{"compound": "WN2", "space_group": "Fd-3m, #227", "method": "HSE06", "calculated bandgap energy [eV]": 1.4}
{"compound": "B2 RhAl", "system": "-2% (111) biaxial strain", "method": "PBEsol", "DOS within ~0.2 eV of E_F [states/eV per atom]": 0.272, "mean Fermi speed [10⁵ m/s]": 5.654, "strain energy [meV/atom]": 14.05, "mean in-plane stress σ_∥ (positive = tensile) [GPa]": -8.762}
{"compound": "Y2Co4AlGa3", "space_group": "Amm2", "system": "on the lattice of Y2Rh4AlGa3", "method": "MACE-MPA-0 (machine-learned potential)", "remark": "without LO-TO splitting", "ω_max(Γ) [1/cm]": 305}
{"compound": "Ti6PdPt", "space_group": "Pm-3", "system": "+2.25% biaxial strain in the (110) plane, other dimensions held", "method": "HSE06", "remark": "without LO-TO splitting", "ω_max(Γ) [1/cm]": 287}
{"compound": "In3Ga2As2P3", "space_group": "R3m, #160", "method": "PET-MAD-S 1.6+D3(BJ) (machine-learned potential)", "stiffness matrix element C44 [GPa]": 29.74, "Poisson's ratio (Voigt–Reuss–Hill average)": 0.286, "hardness (Vickers, empirical estimate) [GPa]": 5.011, "longitudinal wave velocity of the polycrystalline aggregate [km/s]": 4.715, "shear sound speed (polycrystalline) [km/s]": 2.579, "Debye temperature derived from elastic moduli [K]": 296.1}
{"compound": "Ba2CuO3", "space_group": "Immm", "system": "+1% uniaxial strain along [001]", "method": "LDA", "DOS within ~0.2 eV of E_F [states/eV per atom]": 0.120}
{"compound": "Ba3GeS4O", "space_group": "R3m, #160", "method": "HSE06", "frequency of the lowest Γ-point optical mode (negative values denote imaginary frequencies) [1/cm]": 41.16}
{"compound": "LuSc3Ti2Co6", "space_group": "Cm, #8", "method": "PBEsol", "ρ [g/cm3]": 7.365, "mean nearest-neighbour (NN) spacing [Å]": 2.551, "unit-cell edge length a [Å]": 8.688, "cell parameter along the b axis [Å]": 6.053, "cell length c [Å]": 6.863, "∠(a, c) of the conventional cell [°]": 108.5}
{"compound": "MgHg2Zn5Te8", "space_group": "P3m1, #156", "method": "PET-OMAD-S+D3(BJ) (machine-learned potential)", "frequency of the lowest Γ-point optical mode (negative values denote imaginary frequencies) [1/cm]": 14.33}
{"compound": "VFeRhPt", "space_group": "Pmmm", "system": "+1% uniaxial strain along [001]", "method": "PBEsol", "remark": "doubtful", "frequency of the lowest Γ-point optical mode (negative values denote imaginary frequencies) [1/cm]": 105.1}
{"compound": "LaRu2Si2B", "space_group": "P4/mmm, #123", "system": "constrained to the LaRu2Al2B lattice", "method": "HISS", "calculated bandgap energy [eV]": 0.0}
{"compound": "CdBiSbTe", "space_group": "R3m", "method": "HSE06", "calculated bandgap energy [eV]": 0.5}